First-principles data

(10-11) Ni6MgSi6 surface [P6/mmm, No. 191], top layer Mg, then Si and, on the other side, top layer Si, then 3 Ni by DFT-r2SCAN => average surface formation energy 1.44 J m-2, mean tensile surface stress averaged over in-plane directions 2.8 N/m
Ni1−xRhx (x = 0.254) [Fm-3m, No. 225], random-alloy phase by DFT-r2SCAN => site-averaged size of the atomic-sphere spin moment on nickel 0.90 μ_B, site-averaged size of the atomic-sphere spin moment on rhodium 0.82 μ_B
wurtzite AlAs, As on the Al site (As(Al)) by r2SCAN with HSE06 band edges (remark: further charges may be stable) => double donor level (+2/+1) above Ev 0.46 eV, double donor level (+2/+1) below Ec 1.93 eV, donor level (+1/0) above Ev 0.94 eV, donor level (+1/0) below Ec 1.46 eV, transition level (0/−2) above Ev 2.16 eV, transition level (0/−2) below Ec 0.23 eV
Tb2BaS4 [Pnma, No. 62], Cl at the S position (Cl(S)), site 4c at 0.48 0.25 0.28 by DFT-HSE06 (remark: 4f levels left out) => donor level (+1/0) above Ev 2.55 eV, donor level (+1/0) below Ec 0.03 eV
alpha-quartz GeO2 [P3121, No. 152], vacancy-Hf pair (v(O)–Hf(Ge)) by DFT-r2SCAN => metastable double donor level (+2/+1) above Ev 2.68 eV, metastable donor level (+1/0) above Ev 2.13 eV
AcBi3S6 [P21/m], Sn on Bi's site, site 2e at 0.06 0.25 0.16, in the growth that favours it most by r2SCAN+rVV10 with HSE06 band edges (remark: further charges may be stable) => defect formation energy of the +1 charge state for EF at the valence band edge -0.51 eV, defect formation energy of the 0 charge state for EF at the valence band edge 0.70 eV, defect formation energy of the -1 charge state for EF at the valence band edge 1.76 eV
Zn3V2O8 [Cmce], (010) surface, ending in half a plane of ZnO2 over VO2 by DFT-r2SCAN => directionally averaged tensile surface stress -0.9 N/m
(010) PdO2 surface [Pnnm, No. 58], top layer a half layer of O, then Pd, 2 O and Pd, from the bulk band edges by DFT-r2SCAN => CBM depth below vacuum 7.42 eV
BeLiN [P21/c, No. 14], Cu at the Be position (Cu(Be)) by r2SCAN with HSE06 band edges => donor level (+1/0) above Ev 0.81 eV, donor level (+1/0) below Ec 3.09 eV, acceptor level (0/−1) above Ev 2.14 eV, acceptor level (0/−1) below Ec 1.76 eV
tetragonal InAgS2, Ag on the In site (Ag(In)) by DD-RSH-CAM => transition level (+1/−1) above Ev 0.83 eV, transition level (+1/−1) below Ec 1.23 eV, double acceptor level (−1/−2) above Ev 1.26 eV, double acceptor level (−1/−2) below Ec 0.80 eV
anhydrite II (CaSO4), Mg at the Ca position (Mg(Ca)) by DD-RSH-CAM => donor level (+1/0) above Ev 1.89 eV, donor level (+1/0) below Ec 8.94 eV, transition level (0/−2) above Ev 8.62 eV, transition level (0/−2) below Ec 2.21 eV
(0001) GaInZn2Sc4 surface [R-3m, No. 166], top layer Sc, then Ga by DFT-r2SCAN => E_vac − EF 2.85 eV
(211) Mg4SrGe2 surface [P42/mnm, No. 136], top layer Mg, then MgGe by DFT-r2SCAN => outward relaxation of surface Mg atoms relative to the slab center 0.03 Å
AlCuTeSe [Cc, No. 9], missing Al atom (v(Al)) by r2SCAN with HSE06 band edges (remark: further charges may be stable) => unpaired electron count at charge -1 0.00, unpaired electron count at charge -2 1, unpaired electron count at charge -3 0.00
CdCN2 [R-3m], interstitial N by r2SCAN with HSE06 band edges => triple acceptor level (−2/−3) above Ev 2.51 eV, triple acceptor level (−2/−3) below Ec 1.12 eV
gahnite (Al2ZnO4), native Zn interstitial (Zn(i)) by r2SCAN with HSE06 band edges (remark: further charges may be stable) => unpaired electron count at charge +2 0.00, unpaired electron count at charge +1 1
(0001) CuScGe surface [P-62m, No. 189], top layer Sc3Ge, then Cu3Ge2 by DFT-r2SCAN => E_vac − EF 3.88 eV
(102) Al4C2SeS surface [I-4, No. 82], top layer Al, then Al2C2SeS by DFT-r2SCAN => average surface formation energy 1.54 J m-2, energy of occupied surface states above the valence band maximum 1.24 eV, mean tensile surface stress averaged over in-plane directions 0.0 N/m
delta1-MoN, dilute Ba at the Mo position (Ba(Mo)) by DFT-r2SCAN (remark: with a chemical potential of 0.0 eV for the replaced atom) => enthalpy of dissolution of the solute from its elemental form 4.34 eV
NbP [I41md, No. 109], dilute solid solution of silver by DFT-r2SCAN (remark: it replaces Nb; with a chemical potential of -2.11 eV for the replaced atom) => enthalpy of dissolution of the solute from its elemental form 2.38 eV
ThNBr [P4/nmm, No. 129], N on the Br site (N(Br)) by r2SCAN+rVV10 with HSE06 band edges (remark: further charges may be stable) => transition level (+4/+3) above Ev 0.55 eV, transition level (+4/+3) below Ec 3.08 eV, triple donor level (+3/+2) above Ev 0.66 eV, triple donor level (+3/+2) below Ec 2.97 eV, double donor level (+2/+1) above Ev 0.93 eV, double donor level (+2/+1) below Ec 2.70 eV
GaS [P-6m2, No. 187], P at the S position (P(S)), site 2i at 2/3 1/3 0.15 by r2SCAN+rVV10 with HSE06 band edges => acceptor level (0/−1) above Ev 0.53 eV, acceptor level (0/−1) below Ec 1.87 eV
(10-10) 1:2 ordered perovskite Ta2MgBa3O9 surface, top layer a half layer of BaMgO, then 2 O, from the bulk band edges by DFT-r2SCAN => ionization energy 4.94 eV
(100) orthorhombic MgGeN2 surface, top layer N, then MgGeN, from the bulk band edges by DFT-HSE06 => CBM depth below vacuum 2.15 eV